Crystal; Symmetry; Functional; Remark; Highest zone-center phonon frequency [cm-1]
Co3Cu3Sn2; Pm; MACE-MPA-0 (machine-learned potential); "doubtful: it relaxed to a cell whose proportions differ from the given one's by over 8%; without LO-TO splitting"; 234
CaAuMg₃; I4mm, No. 107; PBEsol; without LO-TO splitting; 270
KNaSr₂Cl₆; R3, No. 146; PBEsol; without LO-TO splitting; 226
Pb2Zn2S3Se; R3m; MACE-MPA-0+D3(BJ) (machine-learned potential); without LO-TO splitting; 279
Ti₄Ni₃; P6/mmm, No. 191; PBEsol; without LO-TO splitting; 371
SnZn₂SeS₂; C2/m, No. 12; PET-OMat-S (machine-learned potential); without LO-TO splitting; 299
matlockite-type BaFI; P4/nmm; PBEsol+D3; without LO-TO splitting; 253
HgGa₂Te₂Se₂; P1, No. 1; SevenNet-l3i5 (machine-learned potential); without LO-TO splitting; 222